DFT results

According to rev-vdW-DF2, an ordered monolayer of the alcohol C18H38O (R-OH → RO* + ½ H2, R = octadecyl) on clean ruthenium (0001) surface (5.29 molecules per nm², 1 per cell) (remark: this kind of calculation missed its lab check; such changes were mostly too negative) has a change in work function after coating (Δφ) of -2.18 eV. At the BEEF-vdW on rev-vdW-DF2 geometries level, an ordered monolayer of the phosphonic acid C6H7O3P (R-PO(OH)2 → RPO3* + H2, R = phenyl) on clean cobalt (0001) surface (4.76 molecules per nm², 2 per cell) (remark: this kind of calculation missed its lab check; such changes were mostly too negative) shows a change in work function after coating (Δφ) of -1.70 eV. At the r²SCAN+rVV10 on rev-vdW-DF2 geometries level, an ordered monolayer of the phosphonic acid C18H39O3P (R-PO(OH)2 → RPO3* + H2, R = octadecyl) on clean copper (111) surface (4.55 molecules per nm², 1 per cell) (remark: this kind of calculation missed its lab check; such changes were mostly too negative) shows a change in work function after coating (Δφ) of -1.15 eV. According to optB88-vdW on rev-vdW-DF2 geometries, an ordered monolayer of the alkyne C12H5F17 (Si-H* + R-C≡CH → Si-CH=CHR*, R = 1H,1H,2H,2H-perfluorodecyl) on Si(100)-(2×1), with one H on each dimer atom (2.26 molecules per nm², 2 per cell) (remark: this kind of calculation missed its lab check; such changes were mostly too negative) has a coating-induced work function change Δφ from the vacuum level shift under flat-band conditions of 0.52 eV. According to r²SCAN+rVV10 on rev-vdW-DF2 geometries, an ordered monolayer of the carboxylic acid C3H6O2 (R-COOH → RCOO* + H*, R = ethyl, H* on a surface anion) on clean anatase TiO2(101) surface (3.45 molecules per nm², 2 per cell) (remark: this kind of calculation missed its lab check; such changes were mostly too negative) has a coating-induced work function change Δφ from the vacuum level shift under flat-band conditions of -1.37 eV. According to rev-vdW-DF2, an ordered monolayer of the phosphonic acid C6H7O3P (R-PO(OH)2 → RPO3* + H2, R = phenyl) on bare W(110) (4.72 molecules per nm², 2 per cell) (remark: this kind of calculation missed its lab check; such changes were mostly too negative) has a change in work function after coating (Δφ) of -1.80 eV. At the r²SCAN+rVV10 on rev-vdW-DF2 geometries level, an ordered monolayer of the carboxylic acid C5H10O2 (R-COOH → RCOO* + H*, R = butyl, H* on a surface anion) on clean monoclinic HfO2(001) (3.79 molecules per nm², 1 per cell) (remark: this kind of calculation missed its lab check; such changes were mostly too negative; includes a rearrangement of the surface) shows a coating-induced work function change Δφ from the vacuum level shift under flat-band conditions of -1.86 eV. At the r²SCAN+rVV10 on rev-vdW-DF2 geometries level, an ordered monolayer of the thiol C4H10S (R-SH → RS* + H*, R = butyl, H* on a surface anion) on bare monoclinic ZrO2(-111) (2.25 molecules per nm², 1 per cell) (remark: this kind of calculation missed its lab check; such changes were mostly too negative) shows a coating-induced work function change Δφ from the vacuum level shift under flat-band conditions of -0.60 eV. According to rev-vdW-DF2, an ordered monolayer of the thiol C12H23F3S (R-SH → RS* + H*, R = 12,12,12-trifluorododecyl, H* on a surface anion) on bare α-Al2O3(0001) (3.83 molecules per nm², 3 per cell) (remark: this kind of calculation missed its lab check; such changes were mostly too negative; includes a rearrangement of the surface; a surface atom has sunk, which raises the work function, and another form may be as low) has a coating-induced work function change Δφ from the vacuum level shift under flat-band conditions of 3.33 eV. At the optB88-vdW on rev-vdW-DF2 geometries level, an ordered monolayer of the thiol C10H5F17S (R-SH → RS* + ½ H2, R = 1H,1H,2H,2H-perfluorodecyl) on bare Mo(110) (2.86 molecules per nm², 1 per cell) (remark: this kind of calculation missed its lab check; such changes were mostly too negative; noisy by about 0.05 eV) shows a change in work function after coating (Δφ) of -0.14 eV. At the BEEF-vdW on rev-vdW-DF2 geometries level, an ordered monolayer of the thiol C2H6S (R-SH → RS* + H*, R = ethyl, H* on a surface anion) on clean monoclinic WO3(001) (1.84 molecules per nm², 1 per cell) (remark: this kind of calculation missed its lab check; such changes were mostly too negative; protons moved, so the layer isn't quite the equation's product) shows a coating-induced work function change Δφ from the vacuum level shift under flat-band conditions of -1.29 eV. At the optB88-vdW on rev-vdW-DF2 geometries level, an ordered monolayer of the carboxylic acid C9H18O2 (R-COOH → RCOO* + H*, R = octyl, H* on a surface anion) on uncoated Cu2O(111) substrate (3.23 molecules per nm², 1 per cell) (remark: this kind of calculation missed its lab check; such changes were mostly too negative; a non-stoichiometric surface may be more stable; protons moved, so the layer isn't quite the equation's product; includes a rearrangement of the surface) shows a coating-induced work function change Δφ from the vacuum level shift under flat-band conditions of -1.41 eV. According to r²SCAN+rVV10 on rev-vdW-DF2 geometries, an ordered monolayer of the thiol C12H26S (R-SH → RS* + H*, R = dodecyl, H* on a surface anion) on uncoated AlN(10-10) substrate (2.59 molecules per nm², 2 per cell) (remark: this kind of calculation missed its lab check; such changes were mostly too negative) has a coating-induced work function change Δφ from the vacuum level shift under flat-band conditions of -0.66 eV. According to BEEF-vdW on rev-vdW-DF2 geometries, an ordered monolayer of the aminosilane C10H17NSi (O-H* + R-SiMe2(NMe2) → O-SiMe2R* + HNMe2, R = phenyl) on α-quartz SiO2(0001) with a surface concentration of geminal silanols of 9.7 × 10¹⁴ cm⁻² (2.44 molecules per nm², 2 per cell) (remark: this kind of calculation missed its lab check; such changes were mostly too negative) has a coating-induced work function change Δφ from the vacuum level shift under flat-band conditions of -0.99 eV.